the reaction H2* + I* → HI* + H* on Si-terminated Mo5Si3(110) was studied in RPBE//rev-vdW-DF2 (remark: not checked against measurements), where its reaction energy (each species adsorbed separately) equals 1.12 eV. F migration by the interstitial mechanism in Ni2Al3 (P-3m1) (at the highest saddle for diffusion in three dimensions, F next to 2 Al, host Ni/Al displaced off the lattice sites) was studied in r²SCAN, where its shortest F-Al distance equals 1.76 Å, its distance of F from the nearest ideal Ni site (a vacated one) equals 1.30 Å and its distance of F from the nearest vacated Al site equals 3.6 Å. The band of the Si-O stretch of OH bonded to Si (mixed with the bend of OH bonded to Si; motion of the slab's own bonds; 6 modes per cell) at the reacting site before the step O-H* + SiMe3(NC4H8) → O-SiMe2(NC4H8)* + CH4 on (101)-oriented alpha-cristobalite SiO2 with 4.9 Q3 Si-OH surface sites per nm² (lateral cell size 1.6 nm²) was studied in PBEsol, where its mean length of the stretching bonds equals 1.641 Å. Vacancy-mediated Pd diffusion in TiSi2 (Cmcm) (replacing silicon, paired with a silicon vacancy, axes a < c < b, rich limits from the pure elements or spontaneous vacancy formation, competing compounds not considered) was studied in optB86b-vdW on r2SCAN geometries (remark: the same calculation in r2SCAN missed its lab check; diffusion in real samples may be far faster), where its activation energy of diffusion with equilibrium vacancies (Ti-rich) equals 1.27 eV and its activation energy of diffusion with equilibrium vacancies (Si-rich) equals 2.12 eV. aqueous [Sn(NH2OH)(OH)(H2O)2]⁺ (distorted seesaw, singlet, ligand bound by 1 O on N, protonated at amine N; ligand, in any protonation state: hydroxylamine) was studied in ωB97M-V/SMD//B3LYP-D4 with no outer waters, where its HOMO energy equals -9.563 eV, its LUMO energy (may be a diffuse state) equals 0.590 eV, its continuum solvation energy equals -313.2 kJ/mol and its dipole moment (about the center of mass) equals 6.54 D. C on Si's site next to C on Si's site in 4H-SiC (P63mc) (4H polytype, charge +1, spin 1/2, on the quasi-cubic site of Si and the quasi-cubic site of Si, about C1 symmetry, nucleus: Si with 4 C at 1.87 to 1.90 Å, 1.9 Å from the atom with the most spin) was studied in HSE06 (remark: the isotropic part lacks core polarization), where its principal ²⁹Si hyperfine value (smallest in size) equals 33.4 MHz, its principal ²⁹Si hyperfine value (middle in size) equals 33.6 MHz and its principal ²⁹Si hyperfine value (largest in size) equals 36.1 MHz. The reaction Si-CH3 + CH3OH → Si-OCH3 + CH4 of one molecule with one Si-CH3 bond in methyl-terminated OSG (SiCOH) with Me/Si = 1.0 (Si22C22O33H66 cell) (for one representative 1.86 Å Si–C bond, attacked Si coordinated by 2 O and 2 C, leaving C by 3 H and 1 Si, at 110°, 111° and 112° to the breaking bond) was studied in PBE0-D3(BJ) on r2SCAN+rVV10 geometries (remark: not checked against measurements; the glass is a bond-switching model), where its energy of the molecule beside the bond before it reacts (relative to the free gas and the empty glass) equals -0.19 eV. Within HSE06 ΔSCF on r2SCAN+rVV10 geometries, an F atom (in BF2; bonded to B) of reacted BF3 (split into BF2 (on Hf and O) and F (on Hf)) on bare monoclinic-phase HfO2 (001) substrate (coverage 0.95 × 10¹⁴ cm⁻²) (remark: its lab check passed, but had no case like this; the surface is metastable, as it has a lower form; other products may be lower) is found to have a core-level F 1s binding energy (from the vacuum level of the adsorbate-free surface, calibrated to one measured line) of 691.22 eV.